Compound & Space group & Case & Method & Result \\
\hline
cation-ordered orthorhombic zinc titanium nitride & - & - & HSE06 & lattice thermal conductivity along the most conductive direction at 300 K from the Boltzmann transport equation with HSE06 25.31 W/(m K) \\
Zn$_2$SrO$_3$ & Cmc2$_1$, no. 36 & temperature: 300, grain: 20 & HSE06 & lattice thermal conductivity along the most conductive direction at 300 K from the Boltzmann transport equation with HSE06 6.51 W/(m K); orientation-averaged phonon thermal conductivity at 300 K excluding phonon-isotope scattering (BTE with the HSE06 hybrid functional) 5.66 W/(m K); fraction of the scattering of heat-carrying phonons arising from four-phonon (4ph) processes in an HSE06 Boltzmann transport calculation at 300 K 9.8 %; phonon mean free path at 50% cumulative lattice thermal conductivity at 300 K (BTE, HSE06) 33.9 nm; BTE-calculated a-axis lattice thermal conductivity κ$_L$ at T = 300 K at the HSE06 level 4.49 W/(m K); κ$_{lat}$ along the b axis at 300 K from the phonon Boltzmann equation in HSE06 5.75 W/(m K) \\
NdAl₃(BO₃)₄ & R32 & - & HSE06 & lattice thermal conductivity along the most conductive direction at 300 K from the Boltzmann transport equation with HSE06 9.53 W/(m K); increase in lattice thermal conductivity on isotopic purification at 300 K (HSE06) 1.64 % \\
MgTa2O6 & Pbcn & - & HSE06 & lattice thermal conductivity along the most conductive direction at 300 K from the Boltzmann transport equation with HSE06 5.74 W/(m K) \\
pyrite-type MgSe2 & Pa-3 & - & HSE06 & lattice thermal conductivity along the most conductive direction at 300 K from the Boltzmann transport equation with HSE06 6.40 W/(m K) \\
GaSr$_6$N$_5$ & P6$_3$/mcm, no. 193 & - & HSE06 & lattice thermal conductivity along the most conductive direction at 300 K from the Boltzmann transport equation with HSE06 4.23 W/(m K) \\
Nd2S3 & Pnma & - & HSE06 & lattice thermal conductivity along the most conductive direction at 300 K from the Boltzmann transport equation with HSE06 3.72 W/(m K) \\
BeZn$_2$O$_3$ & Imm2, no. 44 & - & HSE06 & lattice thermal conductivity along the most conductive direction at 300 K from the Boltzmann transport equation with HSE06 23.41 W/(m K) \\